DFT results

When a surface Zn atom (bonded to 3 F and O; 1.4 Å below the surface's top heavy atom; one of 4 alike) of fluorinated wurtzite ZnO(10-10), with 11.9 F per nm² is calculated with r2SCAN ΔSCF on r2SCAN+rVV10 geometries (remark: its lab check passed, but had no case like this; the surface is metastable, as it has a lower form), the binding energy offset of the zinc 2p3/2 photoemission peak from the substrate's own peak is 0.83 eV, the initial-state part of BE(Zn 2p3/2) − BE(substrate Zn 2p3/2) is -0.10 eV and the final-state component of the Zn 2p3/2 CLS (referenced to the substrate line) is 0.93 eV.

We ran r2SCAN ΔSCF on r2SCAN+rVV10 geometries on a surface Zn atom (bonded to 4 O; 1.8 Å below the adsorbate-free surface's top heavy atom) beside reacted GaEt3 (split into C4H10Ga (on O) and C2H5 (on Ga)) on bare amorphous InGaZnO4 (coverage 0.86 per nm²) (remark: its lab check passed, but had no case like this; one small patch, and a learned potential made the glass; other products may be lower) and found that its binding energy offset of the zinc 2p3/2 photoemission peak from the substrate's own peak is 0.35 eV, its initial-state part of BE(Zn 2p3/2) − BE(substrate Zn 2p3/2) is 0.23 eV and its final-state component of the Zn 2p3/2 CLS (referenced to the substrate line) is 0.12 eV.